Computed values

- Au5 In1 Pd6 (space group #65): DFT-r2SCAN mean net atomic charge of Pd from Bader analysis -0.02 e, mean net atomic charge of Au from Bader analysis -0.16 e, mean net atomic charge of In from Bader analysis 0.92 e
- C$_{14}$H$_{16}$O$_3$S (space group #2): r²SCAN+rVV10 atomic volume 9.4 A^3/atom
- Ag1 Cu1 Zr2 (space group #99): DFT-r2SCAN principal component of the electric field gradient at the copper site -1.66 ×10²¹ V/m², asymmetry parameter of the electric field gradient at Cu 0.00, modulus of the copper nuclear quadrupole coupling e²Qq/h 8.86 MHz, position of the highest-frequency peak in the copper NQR spectrum 4.43 MHz, principal component of the electric field gradient at the silver site -1.34 ×10²¹ V/m², asymmetry parameter of the electric field gradient at Ag 0.00
- Ca4 Ga1 Zn2 (space group #166): DFT-r2SCAN L* 82, a* (CIELAB colour) 3, colour coordinate b* 4, colour coordinate C* (CIELAB) 5
- Cu1 S8 Ta4 (space group #216): DFT-r2SCAN formation energy per atom -1.09 eV per atom
- Sb1 Sn1 Y2 (space group #63): r²SCAN+rVV10 reflectance (λ = 450 nm) 43 %, reflectance (λ = 550 nm) 41 %, reflectance (λ = 633 nm) 42 %, reflectance (λ = 650 nm) 41 %
- BaLaRh (space group R-3m): r²SCAN+rVV10 number of 4d electrons per rhodium atom in filled states 8.6, barycentre of the filled part of the Rh 4d band referenced to the Fermi energy -2.39 eV
- Er1 H1 O12 P4 (space group #14): DFT-r2SCAN bulk elastic modulus 39 GPa
- C1 P1 Zr2 (space group #194): DFT-r2SCAN elastic shear modulus 123 GPa, Young's modulus 301 GPa, Poisson ratio (ν) 0.22, ρ 5.91 g/cc, bulk modulus (K) 179 GPa, universal anisotropy index A^U 0.14
- Br3 Zr1 (space group #193): r²SCAN+rVV10 shifted to the HSE06 gap direct-transition absorption onset at α = 10 × 10⁴ cm⁻¹ 1.03 eV, ideal solar conversion efficiency of a 0.5 micron thick PV cell without phonon-assisted absorption 24.2 %
- Cr3 F12 Mg1 Tl2 (space group #166): r²SCAN+U magnitude of m$_s$(Cr) with SOC 2.67 μB, net spin moment with SOC 10.00 μB per formula unit
- Mn1 Nd1 O3 (space group #62): r²SCAN+U electron DOS effective mass 1.3 mₑ, effective conduction band density of states (300 K) 3.8e+19 cm⁻³, separation between the lowest conduction band and the next one of the same spin 1.05 eV, ΔE from CBM to opposite-spin CBM 2.07 eV, effective mass (holes) 2.3 mₑ, density of states effective mass of holes 2.6 mₑ
- Ca2 Mn1 O3 (space group #164): r²SCAN+U hole effective mass in the ab plane 12 mₑ, hole effective mass along [001] 18 mₑ
- C$_4$H$_3$KN$_2$O$_2$S (space group #13): r²SCAN+rVV10 principal component of the electric field gradient at the sulfur site 21.5 ×10²¹ V/m², asymmetry parameter of the electric field gradient at S 0.57, modulus of the sulfur nuclear quadrupole coupling e²Qq/h 36.1 MHz, position of the highest-frequency peak in the sulfur NQR spectrum 19.0 MHz
- Cu1 Mo1 O6 Sb1 (space group #102): r²SCAN+U magnetization M 0.00 Bohr magnetons per atom
- Ba2 Fe2 O5 (space group #15): r²SCAN+U shifted to the HSE06 gap static refractive index n(0) 1.97, optical dielectric constant 3.89, optical constant n at 589 nm 2.03, optical birefringence (λ → ∞) 0.096, 589 nm birefringence 0.106, Abbe coefficient 23